Simulation summary

Q: What does PBEsol give for the V_Zr^× defect in A15 HgZr3 (32-atom cell)?
A: The near-Fermi-level density of states (DOS, window half-width ≈ 0.4 eV) is 0.958 states/eV per atom.

Task: estimate the PBE result for the Ir_W^× defect in WIrO5 (space group Amm2, No. 38) (28-atom cell, from the pure elements).
Answer: formation enthalpy 5.2 eV

Q: What does PBE+D3(BJ) give for a sheet of Ga2TeSe (space group R3m) (3 layers) (remark: doubtful)?
A: The electron affinity is 3.9 eV.

Q: What does PBE0@PBE give for Zn3MgS2Se2 (space group P3m1, No. 156)?
A: The theoretical minimum vertical band gap is 3.213 eV.